DFT results

* NbVI6 (niobium vanadium iodide) (P-31m), neutral vanadium on the I site, 24 atoms per supercell, pure elements as reference: r2SCAN+D3(BJ)-ATM (remark: doubtful: the cell isn't fully relaxed) defect formation energy 3.9 eV
* Ca3Bi2Sb (P-31m), neutral Bi vacancy, 36-atom cell, from the pure elements: SOGGA (remark: doubtful: it includes the strain energy of another functional's geometry) defect formation energy 1.0 eV
* Nb2MoCu intermetallic (P4/mmm), neutral Nb on the Cu site (Nb_Cu), 32 atoms per supercell, pure elements as reference: GGA-PBEsol defect formation energy 0.3 eV
* Cu2Ga2SeTe3 (C2), neutral Ga on the Cu site (Ga_Cu), 32 atoms per supercell, pure elements as reference: r²SCAN (remark: doubtful) defect formation energy 1.7 eV